Li3Mn3Ti2O10 (P-1) was studied in r2SCAN+U with the gap of HSE06, with independent particles, where its film's extinction coefficient k at 365 nm equals 0.00 and its film's refractive index n at 365 nm equals 2.27. Within r2SCAN, MoGeSi (P4/nmm) is found to have a shear modulus of 141 GPa and a Young's modulus of 337 GPa. Mg$_{3}$CdO$_{4}$ (Pm$\bar{3}$m) was studied in r2SCAN, where its formation energy equals -2.41 eV per atom. Within r2SCAN, the (100) face of TiTa$_{3}$C$_{4}$ (I4/mmm) is found to have a work function of 3.53 eV. half-Heusler TiNiSn (F$\bar{4}$3m) was studied in HSE06 with spin-orbit coupling where it matters, over all directions, where its electron effective mass equals 0.60 electron masses. In experiments on TiNiSn (F-43m), the electron mass is 1.9 m_e (half-Heusler, polycrystal, 1.3e+19 carriers per cm³, 298 K, density-of-states, derived from Seebeck coefficient and carrier density, minor Ti6Sn5 and Sn phases, Seebeck and Hall). Within r2SCAN+DMFT at 600 K with a fixed double counting, Fe$_{3}$Co$_{4}$Ga (P4/mmm) is found to have a resistivity's change with a tenth of the assumed scattering rate of 6 %, a paramagnet's power factor at 600 K by DMFT of 0.5 μW/(cm K²) and a paramagnet's electronic thermal conductivity at 600 K by DMFT of 11.6 W/(m K). Sr2Ag5Zn5 (Pmmm) was studied in r2SCAN with the coupling to phonons, where its Sommerfeld coefficient γ in r2SCAN, with any correction for spin-orbit coupling equals 16.26 mJ/(mol K²). Within HSE06, Y$_{3}$VO$_{6}$ (R$\bar{3}$) (remark: without scattering by spins) is found to have a lattice thermal conductivity along a at 300 K by the Boltzmann equation in HSE06 of 8.88 W/(m K), a lattice thermal conductivity along b at 300 K by the Boltzmann equation in HSE06 of 8.88 W/(m K), a lattice thermal conductivity along c at 300 K by the Boltzmann equation in HSE06 of 8.06 W/(m K), a mean lattice thermal conductivity with one isotope of each element at 300 K by the Boltzmann equation in HSE06 of 8.61 W/(m K) and a lattice thermal conductivity in its best direction at 300 K by the Boltzmann equation in HSE06 of 8.88 W/(m K).